## MoNiSi4 (space group R-3m)
PBEsol results
energy of formation: -0.24 eV/atom

## HfV3O8 (space group C2/m)
PBE results
energy of formation: -2.60 eV/atom

## ordered Mg0.5Zn0.5O (space group C2/m, No. 12)
PBEsol results
energy of formation: -2.07 eV/atom

## PbRuN2 (space group R3m, No. 160)
r²SCAN+rVV10 results
remark: doubtful: it includes the strain energy of another functional's geometry
energy of formation: 0.49 eV/atom